Our DFT code (PBE) run on TaC-gated AlN/GaN heterojunction at −2% strain with ten AlN monolayers and In in atomic layer 2 of the channel (remark: planes in order from the GaN) finished: areal carrier density = 16.6 10¹²/cm², average barrier height = 2.11 eV, buckling of the flattest nitride plane = 0.61 Å, 2D electron gas depth = 3.81 Å, sub-band splitting = 0.997 eV
Our DFT code (PBE-D3) run on ATO-type SiO2 containing 4 bridging NH groups finished: bulk modulus = 21.3 GPa, refractive index (RI) = 1.484, static dielectric constant = 3.93
PBEsol Born-Oppenheimer dynamics with relativistic knock-on kinematics run on In knocked out of GaAs at +2% strain finished: incident-electron energy threshold for knock-on damage = 320 keV
r2SCAN meta-GGA run on monoclinic ThY3P4 (C2/m) finished: calculated density = 5.49 g/cm³, E_compound − E_competing phases = 2 meV atom⁻¹, E_coh = 5.83 eV atom⁻¹, Fermi-level density of states = 0.22 per eV per atom
r2SCAN meta-GGA run on hexagonal Pt2Si3 (P6_3/mmc) finished: net magnetic moment μ = 0.0 μB/atom
r2SCAN+rVV10 run on 2H-CdI2 (P-3m1) finished: formation energy per atom = -0.7 eV atom⁻¹; vs measured: formation enthalpy -204 kJ/mol, or -0.705 eV/atom (CdI2 type)
VASP (PBEsol with hybrid band edges) run on phosphorus-doped ZnTe with a dopant concentration of 10^19.6 cm⁻³, annealed at 400 °C after growth at 1000 °C, an anion share of 0.33 and a hydrogen partial pressure of 10^0 bar finished: log10 of the p-type carrier density in 1/cm³ = 19.58, compensating charge density (log10 of the value in cm⁻³) = 18.31, log₁₀(solubility/cm⁻³) = 19.29, dopant supersaturation = 0.156 eV
RPBE run on SmCu2Si2 (I4/mmm), (103) surface finished: H adsorption energy (RPBE) = -0.31 eV, N adsorption energy (RPBE) = -0.43 eV, RPBE adsorption energy of H relative to that of N = 0.12 eV
GGA-PBE run on cubic LiO (Fm-3m), (110) surface finished: surface formation energy = 0.4 J m-2
QSGW with the vertex run on alpha-AlLiO2 (R-3m) finished: vertex-corrected QSGW band gap = 10.58 eV, lowest direct QP bandgap (QSGW incl. vertex correction) = 10.69 eV
Our DFT code (PBEsol) run on HfO2: monoclinic HfO2 with 1 N and 1 H added, structure d02758 finished: energy relative to the starting structure = 0.23 eV
GGA-PBEsol run on Al2In2As3Sb on AlGaSb2 (ε = +0%) with cation-first stacking finished: absolute barrier strain = 2.33 %
GW (G₀W₀@r2SCAN) run on KScTe2 (R-3m), start: r²SCAN finished: calculated bandgap energy = 2.1 eV
r2SCAN meta-GGA run on cubic CdPb3F8 (Pm-3m) finished: cell volume per atom = 16 Å³ per atom
r2SCAN+rVV10 run on trigonal AlScCO (P3m1) finished: net magnetic moment μ = 0.0 μB/atom
optB86b-vdW run on trigonal Bi2BaO6 (P-31m) finished: cell volume per atom = 18 Å³ per atom
RPBE run on ScThAsTe2 (Cmcm), (130) surface (remark: on (130), nearest to As and Th) finished: dissociative adsorption barrier of gas-phase H2 (RPBE) = 0.76 eV, RPBE energy of the H2 dissociation transition state relative to the gas-phase molecule and clean surface = 0.76 eV, dissociative chemisorption energy of H2 with fragments on neighbouring sites at the RPBE level = 0.76 eV
HSE06+D3 run on orthorhombic PtSbP (Pbca) finished: calculated direct band gap = 1.03 eV, calculated density = 10.43 g/cm³
GGA-PBEsol run on ⅓ CH3 + ⅓ H + ⅓ SH on Si(111) at +1% strain (remark: counted from the hydrogen-terminated face) finished: additional surface stress = 0.0779 N/m
r2SCAN+rVV10 run on orthorhombic Na2GeS3 (Cmc2_1) finished: cell volume per atom = 25 Å³ per atom
r2SCAN+rVV10 run on hexagonal Tl3OBr (P6_3/mmc) finished: net magnetic moment μ = 0.0 μB/atom
HSE06 hybrid DFT run on cubic perovskite HfSrS3 finished: calculated bandgap energy = 1.4 eV
r2SCAN meta-GGA run on cubic CdNi4La (F-43m), hydrogen interstitial defect (H_i) finished: E_bind (single H interstitial) = 0.50 eV, relaxation volume of one H interstitial = 3.8 Å3, net cell magnetic moment change ΔM for one added H atom = -0.82 μB
r2SCAN meta-GGA run on orthorhombic PtMgSi (Pnma), (100) surface finished: surface formation energy = 1.1 J m-2